DFT results

With PBEsol ΔSCF on r2SCAN+rVV10 geometries, we obtain for a Mo atom (bonded to 4 N, and to 2 O of the surface) of intact adsorbed Mo(NMe2)4 on OH-terminated amorphous HfO₂ (6.7 OH nm⁻²) (at a coverage of 0.84/nm²) (remark: not checked against measurements; one small patch, and a learned potential made the glass; a lower magnetic state wasn't used; at best metastable, as a reacted form is lower; less sure for a transition metal in a compound) a core-level Mo 3d5/2 binding-energy shift (relative to Mo bonded to 4 N in gaseous Mo(NMe2)4) of -0.08 eV.
With r2SCAN ΔSCF on r2SCAN+rVV10 geometries, we obtain for a Mo atom (bonded to 4 N, and to 3 Mo of the surface) of intact adsorbed Mo(NMe2)4 on uncovered (110) face of molybdenum (at a coverage of 0.89/nm²) (remark: not checked against measurements; partly dissociated, with a bond stretched by over 18%; less sure for a transition metal in a compound) a core-level Mo 3d5/2 binding-energy shift (relative to Mo bonded to 4 N in gaseous Mo(NMe2)4, after adding the adsorbate-free surface's work function) of -0.61 eV, an initial-state part of the Mo 3d5/2 shift (relative to Mo bonded to 4 N in gaseous Mo(NMe2)4, after adding the adsorbate-free surface's work function) of 2.63 eV and a final-state (screening) part of the Mo 3d5/2 shift (relative to Mo bonded to 4 N in gaseous Mo(NMe2)4, after adding the adsorbate-free surface's work function) of -3.24 eV.
With HSE06 ΔSCF on r2SCAN+rVV10 geometries, we obtain for a Mo atom (in a molecule with no bond to the surface; bonded to 4 N) of intact adsorbed Mo(NtBu)2(NMe2)2 on hydroxylated α-Al₂O₃(0001) surface with 15.3 bridging OH groups per nm² (at a coverage of 0.73/nm²) (remark: not checked against measurements; less sure for a transition metal in a compound) a core-level Mo 3d5/2 binding-energy shift (relative to Mo bonded to 4 N in gaseous Mo(NtBu)2(NMe2)2) of -0.60 eV.
Calculations on a Mo atom (bonded to 6 F, and to O of the surface) of intact adsorbed MoF6 on (010)-oriented β-Ga₂O₃ with a hydroxylated surface (terminal OH: 5.8 × 10¹⁴ cm⁻², bridging OH: 5.8 × 10¹⁴ cm⁻²) (at a coverage of 0.73/nm²) with PBEsol ΔSCF on r2SCAN+rVV10 geometries (remark: not checked against measurements; at best metastable, as a reacted form is lower; a bond of the surface opens; less sure, as electrons probably drifted into a level that the hole pulls down; less sure for a transition metal in a compound) yield a core-level Mo 3d5/2 binding-energy shift (relative to Mo bonded to 6 F in gaseous MoF6) of -3.99 eV.
With RPBE ΔSCF on r2SCAN+rVV10 geometries, we obtain for a Mo atom (in Cl4Mo; bonded to 4 Cl, and to 2 Ir of the surface) of the adsorbed product of the step MoCl5 → MoCl4* + Cl* on uncovered (111) face of iridium (at a coverage of 0.98/nm²) (remark: not checked against measurements; the product may have lower forms; about the mean of a spin-split line; less sure for a transition metal in a compound) a core-level Mo 3d5/2 binding-energy shift (relative to Mo bonded to 6 C in gaseous hexacarbonylmolybdenum, after adding the adsorbate-free surface's work function) of -0.64 eV.